Calculated properties

A neutral missing As atom (VAs) (site 3 of 3) in La2Pd3AuAs4 (space group P-4m2, No. 115) (calculated in a cell of 30 atoms) was studied in HSE12s, where its density of states within about 0.4 eV of the Fermi energy equals 0.316 states/eV per atom.

Neutral interstitial Pt (Pt_i) in ZrPt5Zn4 (space group P4/mmm, No. 123) (calculated in a cell of 40 atoms) was studied in DFT-r2SCAN, where its density of states within about 0.4 eV of the Fermi energy equals 0.341 states/eV per atom.

Within r2SCAN+rVV10, C incorporated on the N sublattice (CN) (next to 2 Fe) in Ca2FeN2 (space group C2/m, No. 12) (1 out of 12) (remark: not the ground state; doubtful: it includes the strain energy of another functional's geometry) is found to have an energy of substitution of 1.79 eV.

Within r2SCAN+rVV10, a neutral Co interstitial in FeCoNi4S8 (space group I-4m2) (28-atom cell) is found to have a density of states within about 0.4 eV of the Fermi energy of 0.495 states/eV per atom.

LiMn3Pt4Sn4 (space group P-43m) was studied in DFT (LDA), where its density of states within about 0.4 eV of the Fermi energy equals 0.643 states/eV per atom, its electron spin polarization in an energy window around E_F equals -23.33 % and its maximum site-projected spin moment equals 3.559 μ_B.

Within DFT-HSE06, neutral antisite Al on the Pt sublattice (AlPt) in Mo6PtAl (space group P-4m2, No. 115) (32-atom cell, μ_i = μ_i(pure element)) (remark: doubtful: it includes the strain energy of another functional's geometry) is found to have an energy of formation of -0.65 eV.

Within rMS-RPBEl, a two-dimensional (2D) nanosheet of TeAsI (space group P21/m, No. 11) (3 layers thick) is found to have a valence band maximum below the vacuum level of 5.30 eV.

Within DFT-HSE06, a neutral H interstitial in HfSn3O8 (space group Immm) (24-atom cell) is found to have a calculated largest energy gap near the Fermi level of 3.312 eV and a calculated E_gap (HOMO-LUMO) of 0.000 eV.

Ge incorporated on the Si sublattice (GeSi) in Sc4Ga3Si (space group Pmm2, No. 25) (1 out of 4) was studied in DFT-r2SCAN, where its energy of substitution equals -0.16 eV.

Cd2SSe (space group I-42d) was studied in DFT-HSE06, where its calculated E_g equals 1.74 eV.

Neutral interstitial Co (Co_i) in SrCoAsO6 (space group P312, No. 149) (calculated in a cell of 27 atoms) was studied in HISS, where its calculated largest energy gap near the Fermi level equals 3.860 eV, its calculated E_gap (HOMO-LUMO) equals 3.860 eV, its net spin magnetization integrated over the cell equals 3 μ_B and its maximum site-projected spin moment equals 0.955 μ_B.

Within DFT-r2SCAN, a (1 0 0) slab of CuIn2PSe2 (space group I-4m2, No. 119) (6.2 Å thick film) is found to have a work function φ of 4.55 eV.